Calculated properties

When a nitrogen-on-oxygen antisite defect in P4ON6 (No. 58) (in equilibrium with the phases into which the crystal would decompose) is calculated with r²SCAN with HSE06 band edges, the formation energy with the Fermi level at midgap is 0.24 eV.
When Ti2Pd6Au (No. 12) is calculated with r²SCAN, the Au NQCC (absolute value) is 294 MHz and the position of the highest-frequency peak in the gold NQR spectrum is 150 MHz.
We ran HSE on K3ThF8 (No. 221) and found that its theoretical bandgap energy is 0.25 eV.
When the 193Ir Mössbauer spectrum of La2Ni3IrGe4 (P-4m2) is calculated with r²SCAN, the Mössbauer quadrupole splitting of iridium is -1.12 mm/s, the electric field gradient Vzz at Ir is -7.28 ×10²¹ V/m² and the asymmetry parameter of the electric field gradient at Ir is 0.00.
When magnesium replacing copper in Cu3VTe3S (No. 160) is calculated with r²SCAN with HSE06 band edges (remark: further charges may be stable), the (-/0) acceptor level above the valence band is 0.65 eV and the (-/0) acceptor level below the conduction band is 0.40 eV.
We ran r²SCAN with spin–orbit coupling on NbMnCoIr (No. 47) and found that its mL(Mn) with spins along the c direction is 0.050 μ_B, its mL(Ir) with spins along the c direction is 0.023 μ_B, its m_orb(Nb) for M ∥ b is -0.017 μ_B and its m_orb(Mn) for M ∥ b is 0.037 μ_B.
When W on Ta's site in Sr2TaN3 (C2/c) (in the growth that favours it most) is calculated with r²SCAN with HSE06 band edges, the formation energy with the Fermi level at midgap is -0.36 eV.
We ran HSE on lanthanum replacing calcium in Ca3Cu2Zn2As4 (No. 164) (site 1a at 0 0 0) (remark: further charges may be stable) and found that its (0/+) donor level above the valence band is 0.39 eV and its (0/+) donor level below the conduction band is 0.28 eV.